Computed values

| crystal | space group | system | theory | result | measured |
|---|---|---|---|---|---|
| Sr₂HfSnO₆ | I4/m, No. 87 | - | MACE-MPA-0 (machine-learned potential) | energy relative to the P4/mmm phase -43.42 meV per atom | - |
| aluminium nitride | Fm3̄m, No. 225 | - | PET-OMat-S (machine-learned potential) | Debye temperature derived from elastic moduli 1098 K | AlN (P63mc): Debye temperature 1000 K (calorimetric, Debye fit to Cp over wide temperature range) |
| Fe₂SiP | Pmc2₁, No. 26 | spins ferromagnetic | GGA-PBE | net magnetic moment μ 0.2 μB per atom | - |
| MgCdZn2O4 | Pmm2 | - | DFT-LDA | Debye temperature derived from elastic moduli 360.1 K | - |